Simulation summary

β-Ga2O3(010), hydroxylated, terminal OH 5.8 nm⁻², bridging OH 5.8 nm⁻², reaction O-H* + GaMe2(OiPr) → O-GaMe(OiPr)* + CH4 (first ligand exchange), cell cross-section 1.37 nm² parallel to the surface
functional: r2SCAN+rVV10
remark: other bonds change too
difference in zero-point energy between the transition state and the adsorbed state: -0.13 eV
ZPE contribution to the saddle-point energy relative to the separated reactants: -0.07 eV

cleavage of the Ge–O bond by HF in water for the Ge(OH)F2-OSiH3 cluster model of oxidized SiGe, extra explicit waters: 3, etchant: 1 M, mechanism: associative
functional: B3LYP-D4/C-PCM
remark: this method missed its lab check; another path, with a much lower barrier, may be taken instead
free energy difference at 25 °C between the two points that fix the ωB97M-V barrier (upper minus lower): 41.7 kJ mol⁻¹

amorphous multicomponent oxide with In, Ga and Zn cations in a mole ratio of 1:2:1, O atom (bonded to 2 Ga and 1 Zn at 1.83 to 2.04 Å), defect-free, melt-quenched sample 5
functional: LAK on r2SCAN geometries
remark: such values missed their lab check; a learned potential made the glass
¹⁷O quadrupolar coupling constant C_Q: 4.51 MHz

OH-terminated 4H-SiC(0001) (one OH per surface Si atom), band of the Si-O stretch of OH bonded to Hf and Si (2 modes per cell) at the reacting site after the step O-H* + HfCl4 → O-HfCl3* + HCl, cell covering 1.0 square nanometres
functional: rev-vdW-DF2
remark: an idealized termination; the product may have lower forms
intensity-weighted centroid of the harmonic frequencies: 743 cm^-1

the gas-phase dissociative electron attachment e⁻ + SiMe3(StBu) → SiMe3 + StBu⁻
functional: CCSD(T)//ωB97X-D3(BJ)
remark: not checked against measurements
thermochemical reaction threshold ΔE(0 K): 1.80 eV

bare Ru(0001) surface, band of the skeletal bend at CH bonded to two C and Ru (mixed with the skeletal bend at CH bonded to two C and two Ru; antisymmetric Ru-C stretch of CH bonded to two C and Ru; the 4th highest in wavenumber of 4 such; one mode per cell) at the reacting site after the step RuCp2 → C10H9Ru* + H* (RuCp2 dissociates at a C-H bond of a ring), cell covering 1.0 square nanometres
functional: PBEsol
remark: such values missed their lab check in r2SCAN+rVV10; the product may have lower forms
harm. freq.: 552 cm^-1

TaCl5* on Al3Ta(110) (Al-terminated) with 4.3 I per nm² pre-adsorbed, 1.4 nm² of surface per periodic cell
functional: RPBE//rev-vdW-DF2
remark: the same calculation in rev-vdW-DF2 missed its lab check on clean surfaces
binding energy to the surface (negative if bound): 0.78 eV

α-quartz SiO2 in P3221, trigonal, C_O-F_O pair, total spin moment of 1 μB in the +2 charge state and 0 μB in the +1 charge state, with a metastable structure in the +1 charge state
functional: HSE06
remark: one charge is never the lowest (negative U); the pair isn't bound at some charges
trap level Et − Ev (2+/1+): 2.76 eV
trap depth Ec − Et (2+/1+): 5.06 eV

LaAlO3 (amorphous), reaction Al-O + H2O → Al-OH + H-O of one molecule with one Al-O bond, at one 1.73 Å bond picked as typical, with the attacked Al bonded to 4 O, and the leaving O to 2 Al and 2 La at angles of 84°, 118° and 131° to the bond, before the molecule comes
functional: r2SCAN+rVV10
remark: a learned potential made the glass
Bader charge on Al at the site of attack: 2.46 e
Bader charge on the leaving O atom: -1.62 e

isolated slab with 6 metal-atom layers built from bulk ferroelectric Pca21 HfO2 in the (101) orientation, polar c axis, OH⁻ groups added to the positive face and H⁺ ions to the negative face, 1 of each per 36 Å² surface cell
functional: r2SCAN+rVV10
remark: not checked against measurements; the bare film is only metastable
H2O adsorption energy per pair of charges placed on the faces, relative to the clean slab (negative if exothermic): -3.593 eV

amorphous In-Ga-Zn oxide (In:Ga:Zn = 3:2:1), O atom (bonded to 1 In, 1 Ga and 1 Zn at 1.82 to 2.05 Å), defect-free, quenched sample 6
functional: r2SCAN with semicore states
remark: such values missed their lab check; a learned potential made the glass
¹⁷O quadrupolar coupling constant C_Q: 3.20 MHz

As2Se3 in C2/m, monoclinic, Ca_As center, 4i site, CN = 6 (Se), mean d = 2.68 Å
functional: HSE06
remark: a further charge may be stable; this method missed its lab check
highest stable charge state: 0.00 e
lowest thermodynamically stable charge state: -1 e